Nb2O4Ti (space group P-1, no. 2) / r²SCAN+U / mean atomic volume 12.2 Å³ per atom
CaNaO6OsRe (space group P2_1, no. 4) / HSE06 / mean atomic volume 11.3 Å³ per atom
Zn3AlCrN4 (space group P2/m) / r2SCAN / mean atomic volume 10.7 Å³ per atom
NiGe2 (space group Fm-3m), no spin / r2SCAN / mean atomic volume 15.3 Å³ per atom
Mn3InAl5 (space group Cmcm) / r2SCAN / mean atomic volume 16.7 Å³ per atom
AgRuS3 (space group Pca21) / r²SCAN+rVV10 / mean atomic volume 16.9 Å³ per atom
SrCo4Al2Ge2 (space group P4/mmm) / r2SCAN / mean atomic volume 14.8 Å³ per atom
MoS (space group C2/m) / r²SCAN+rVV10 / mean atomic volume 17.5 Å³ per atom
Cu2Li2O3 (space group Ama2, no. 40) / r2SCAN / mean atomic volume 9.6 Å³ per atom
Fe5GeZr (space group P6_3/mmc, no. 194) / r2SCAN / mean atomic volume 13.8 Å³ per atom
N2Ta3 (space group Pbcn, no. 60) / r2SCAN / mean atomic volume 12.3 Å³ per atom
CO3Ti (space group P1, no. 1) / r²SCAN+U+rVV10 / mean atomic volume 11.2 Å³ per atom
BeMg3O4 (space group Pca2_1, no. 29) / r2SCAN / mean atomic volume 8.9 Å³ per atom
Ag2BiGeO5 (space group P2_1/c, no. 14) / r²SCAN+rVV10 / mean atomic volume 15.2 Å³ per atom
AlNbO3 (space group R-3) / r2SCAN / mean atomic volume 11.5 Å³ per atom
Fe2GaNb2Ru2Ti (space group P-4m2, no. 115) / PBEsol / mean atomic volume 13.8 Å³ per atom